Computed values

As measured, LaOBr (P4/nmm) has a density of 6.11 g/cm³ (PbFCl type, X-ray density from lattice constants, X-ray diffraction).
Task: estimate the r2SCAN+D4 result for LaOBr in P4/nmm.
Answer: density 6.06 g/cc and E_hull (compound itself excluded from the hull) -171 meV per atom

Q: What does r2SCAN meta-GGA give for CeSF in P4/nmm (remark: the magnetic order is undecided)?
A: The net magnetization is 0.3 μB/atom.